Compound; Space group; System; Method; Remark; Result
β-silicon nitride; P6_3/m; Ca incorporated on the Si sublattice, -2 charge state, 1 × 10²⁰ defects per cm³, excluding scattering by free carriers, isotropic average; PBEsol (partly with r2SCAN force constants) + T-matrix and Boltzmann transport; "the same calculation in r2SCAN missed its lab check on dopants that give free carriers; the defect's scattering is probably a little low; this method makes the pure crystal's conductivity far too high; a defect's relative effect may be much too large"; relative decrease in lattice thermal conductivity κ_L at 300 K 70 %
3C-SiC; F-43m; Ca on Si's site, charge +1, 3 unpaired electrons, no free-carrier scattering, 1e20 defects/cm³; r2SCAN + T-matrix and Boltzmann transport; "this method missed its lab check on dopants that give free carriers; the defect's scattering is probably a little low; leaves out scattering by the defect's spin or reorientation; may not be converged in the phonon mesh"; "relative decrease in lattice thermal conductivity κ_L at 300 K 68 %; increase in thermal resistivity at 300 K 4.2 m K/kW"
rhombohedral indium gallium zinc oxide (ZnInGaO4); R3m; S incorporated on the O sublattice, 1×10^20 uncharged defects per cm³ at O positions with 1 Ga and 3 Zn in the first shell, ordered lattice, mean over all directions; PBEsol (partly with r2SCAN force constants) + T-matrix and Boltzmann transport; "the same calculation in r2SCAN missed its lab check; the real, disordered material conducts heat much less well; probably a little high, from the phonon mesh"; "relative decrease in lattice thermal conductivity κ_L at 300 K 12 %; increase in thermal resistivity at 300 K 6.1 m K/kW"
α-alumina; R-3c; Cu incorporated on the Al sublattice, charge q = 0, 2S = 2, n_def = 1×10²⁰ cm⁻³, direction-averaged; r2SCAN + T-matrix and Boltzmann transport; "this method missed its lab check; leaves out scattering by the defect's spin or reorientation"; "relative decrease in lattice thermal conductivity κ_L at 300 K 12 %; increase in thermal resistivity at 300 K 3.6 m K/kW"
zinc-blende aluminum arsenide; -; F incorporated on the As sublattice, zero net charge, vacancy-interstitial-type complex with fluorine off-center, concentration 1x10^20 cm^-3; r2SCAN + T-matrix and Boltzmann transport; this method missed its lab check; "relative decrease in lattice thermal conductivity κ_L at 300 K 70 %; increase in thermal resistivity at 300 K 23 m K/kW"
B4 zinc oxide; -; Mg incorporated on the Zn sublattice, neutral defects, 1 × 10²⁰ cm⁻³, directionally averaged; PBEsol (partly with r2SCAN force constants) + T-matrix and Boltzmann transport; the same calculation in r2SCAN missed its lab check; "relative decrease in lattice thermal conductivity κ_L at 300 K 9.3 %; increase in thermal resistivity at 300 K 2.2 m K/kW"
cubic diamond (carbon); -; substitutional Nb dopant, off-centre Nb configuration, q = +1, n_def = 1 × 10^20 cm^-3, phonon–electron scattering omitted; HSE06 (partly with r2SCAN force constants) + T-matrix and Boltzmann transport; "the same calculation in r2SCAN missed its lab check on dopants that give free carriers; from a small supercell, whose images affect the defect strongly"; "relative decrease in lattice thermal conductivity κ_L at 300 K 82 %; increase in thermal resistivity at 300 K 1.7 m K/kW"
zinc-blende boron phosphide; F-43m; As incorporated on the B sublattice, 1 × 10²⁰ cm⁻³ defects in the +1 charge state, 1 unpaired electron each, excluding scattering by free carriers; PBEsol (partly with r2SCAN force constants) + T-matrix and Boltzmann transport; "the same calculation in r2SCAN missed its lab check on dopants that give free carriers; leaves out scattering by the defect's spin or reorientation; from a small supercell, whose images affect the defect strongly"; "relative decrease in lattice thermal conductivity κ_L at 300 K 69 %; increase in thermal resistivity at 300 K 4.5 m K/kW"
wurtzite GaN; P63mc; B on N's site, charge +4, B relaxed off the site, like an interstitial beside a vacancy, no free-carrier scattering, 1e20 defects/cm³, averaged over directions; HSE06 (partly with r2SCAN force constants) + T-matrix and Boltzmann transport; "the same calculation in r2SCAN missed its lab check on dopants that give free carriers; the defect's scattering is probably a little low; from a small supercell, whose images affect the defect strongly; the force constants are rough"; "relative decrease in lattice thermal conductivity κ_L at 300 K 77 %; increase in thermal resistivity at 300 K 14 m K/kW"
zinc-blende GaP; F-43m; Mo on Ga's site, charge -1, no free-carrier scattering, 1e20 defects/cm³; HSE06 (partly with r2SCAN force constants) + T-matrix and Boltzmann transport; "the same calculation in r2SCAN missed its lab check on dopants that give free carriers; the defect's scattering is probably a little low; from a small supercell, whose images affect the defect strongly"; "relative decrease in lattice thermal conductivity κ_L at 300 K 25 %; increase in thermal resistivity at 300 K 3.0 m K/kW"
MgO; Fm-3m; Na on Mg's site, charge -1, no free-carrier scattering, 1e20 defects/cm³; PBEsol (partly with r2SCAN force constants) + T-matrix and Boltzmann transport; "the same calculation in r2SCAN missed its lab check on dopants that give free carriers; the defect's scattering is probably a little low"; "relative decrease in lattice thermal conductivity κ_L at 300 K 7.1 %; increase in thermal resistivity at 300 K 1.4 m K/kW"
m-hafnium oxide; -; Si incorporated on the Hf sublattice, -2 charge state, 1 × 10²⁰ defects per cm³, excluding scattering by free carriers, isotropic average; HSE06 (partly with r2SCAN force constants) + T-matrix and Boltzmann transport; "the same calculation in r2SCAN missed its lab check on dopants that give free carriers; the defect's scattering is probably a little low; the host's anharmonic force constants fit less well than usual"; "relative decrease in lattice thermal conductivity κ_L at 300 K 18 %; increase in thermal resistivity at 300 K 17 m K/kW"
cubic indium oxide; -; Sn incorporated on the In sublattice, In(S6) site, q = +1, without phonon-carrier scattering, n_def = 1e20 cm⁻³; PBEsol (partly with r2SCAN force constants) + T-matrix and Boltzmann transport; "the same calculation in r2SCAN missed its lab check on dopants that give free carriers; the defect's scattering is probably a little low"; "relative decrease in lattice thermal conductivity κ_L at 300 K 1.4 %; increase in thermal resistivity at 300 K 1.1 m K/kW"
zinc-blende GeSi; F-43m; Ta on Si's site, ordered model, charge +1, Ta relaxed off the site, like an interstitial beside a vacancy, no free-carrier scattering, 1e20 defects/cm³; PBEsol (partly with r2SCAN force constants) + T-matrix and Boltzmann transport; "the same calculation in r2SCAN missed its lab check on dopants that give free carriers; from a small supercell, whose images affect the defect strongly; the real, disordered material conducts heat much less well; the force constants are rough"; "relative decrease in lattice thermal conductivity κ_L at 300 K 78 %; increase in thermal resistivity at 300 K 32 m K/kW"
cubic BAs; F-43m; Sb on B's site, neutral, 1e20 defects/cm³; HSE06 (partly with r2SCAN force constants) + T-matrix and Boltzmann transport; "the same calculation in r2SCAN missed its lab check; rough, as its electronic state depends on the k-points; rough, as an atom is too loosely held to be harmonic; the force constants are rough"; "relative decrease in lattice thermal conductivity κ_L at 300 K 94 %; increase in thermal resistivity at 300 K 10 m K/kW"
wurtzite aluminum nitride; P6_3mc; interstitial Cl atom, +1 charge state, 1 × 10²⁰ defects per cm³, excluding scattering by free carriers, isotropic average; HSE06 (partly with r2SCAN force constants) + T-matrix and Boltzmann transport; "the same calculation in r2SCAN missed its lab check on dopants that give free carriers; the defect's scattering is probably a little low"; "relative decrease in lattice thermal conductivity κ_L at 300 K 62 %; increase in thermal resistivity at 300 K 4.7 m K/kW"
silicon-I; -; interstitial As atom, defect charge +1, concentration 1e20 cm⁻³, carrier-phonon scattering not included; HSE06 (partly with r2SCAN force constants) + T-matrix and Boltzmann transport; "the same calculation in r2SCAN missed its lab check on dopants that give free carriers; from a small supercell, whose images affect the defect strongly"; "relative decrease in lattice thermal conductivity κ_L at 300 K 64 %; increase in thermal resistivity at 300 K 10 m K/kW"
zinc-blende indium phosphide; F-43m; interstitial Si atom, defect charge +2, concentration 1e20 cm⁻³, carrier-phonon scattering not included; r2SCAN + T-matrix and Boltzmann transport; "this method missed its lab check on dopants that give free carriers; the defect's scattering is probably a little low"; "relative decrease in lattice thermal conductivity κ_L at 300 K 59 %; increase in thermal resistivity at 300 K 23 m K/kW"
BN; F-43m; interstitial Ni, neutral, 1e20 defects/cm³; HSE06 (partly with r2SCAN force constants) + T-matrix and Boltzmann transport; the same calculation in r2SCAN missed its lab check; "relative decrease in lattice thermal conductivity κ_L at 300 K 75 %; increase in thermal resistivity at 300 K 3.3 m K/kW"
zinc-blende gallium arsenide; -; interstitial P atom, defect charge +1, concentration 1e20 cm⁻³, carrier-phonon scattering not included; r2SCAN + T-matrix and Boltzmann transport; "this method missed its lab check on dopants that give free carriers; the defect's scattering is probably a little low"; "relative decrease in lattice thermal conductivity κ_L at 300 K 60 %; increase in thermal resistivity at 300 K 35 m K/kW"
zinc-blende aluminum phosphide; F-43m; Sn incorporated on the P sublattice, defect charge -1, concentration 1e20 cm⁻³, carrier-phonon scattering not included; r2SCAN + T-matrix and Boltzmann transport; "this method missed its lab check on dopants that give free carriers; the defect's scattering is probably a little low"; "relative decrease in lattice thermal conductivity κ_L at 300 K 60 %; increase in thermal resistivity at 300 K 14 m K/kW"
cassiterite (tin dioxide); -; interstitial H atom, +1 charge state, 1 × 10²⁰ defects per cm³, excluding scattering by free carriers, isotropic average; HSE06 (partly with r2SCAN force constants) + T-matrix and Boltzmann transport; "the same calculation in r2SCAN missed its lab check on dopants that give free carriers; the defect's scattering is probably a little low"; "relative decrease in lattice thermal conductivity κ_L at 300 K 11 %; increase in thermal resistivity at 300 K 2.5 m K/kW"